Simulation summary

Crystal	Symmetry	Theory	Result
CuCo₃	R-3m	r2SCAN	maximum ρλ over the transport axes 9.51 ×10⁻¹⁶ Ω m²; current spin polarization 57 %
In₂AuBa₄	I4/mmm	r2SCAN	d_NN(Ba–Au) 3.53 Å; d_NN(Ba–In) 3.61 Å
Mo₃WTe₂Se₆	P3m1	r²SCAN+rVV10	shear modulus G 34.5 GPa; Young's modulus (Y) 83.5 GPa; ν 0.21; mass density 7.62 g/cc; hydrostatic bulk modulus 37.7 GPa; universal anisotropy factor A_U 3.5
PaSc₂Rb₃Te₆	C2/m	r²SCAN+rVV10	mean atoms-in-molecules (AIM) basin volume for Rb 29.3 Å3; mean atoms-in-molecules (AIM) basin volume for Sc 12.6 Å3; mean atoms-in-molecules (AIM) basin volume for Pa 24.0 Å3; mean atoms-in-molecules (AIM) basin volume for Te 47.3 Å3